Simulation summary

Task: estimate the r²SCAN result for Ba2GeO4 (P21/c).
Answer: ΔE(VB1–VB2) 0.00 eV

Q: What does r2SCAN+rVV10 give for HgNa$_4$Br$_4$ (I4/m)?
A: The ΔE(VB1–VB2) is 0.21 eV.

Task: estimate the r²SCAN result for ferruccite (NaBF$_4$).
Answer: ΔE(VB1–VB2) 0.00 eV

Task: estimate the r2SCAN+rVV10 result for Rb2AuNbS4 (Fddd).
Answer: ΔE(VB1–VB2) 0.35 eV